PtTe [#166], Sb_Te defect, 12.5% Sb-doped by rSCAN → average DOS within approximately ±0.4 eV of the Fermi level 0.431 states/eV per atom
TaMoN2 [#187], neutral Mo_Ta defect, 36-atom supercell by DFT (LDA) → average DOS within approximately ±0.4 eV of the Fermi level 0.433 states/eV per atom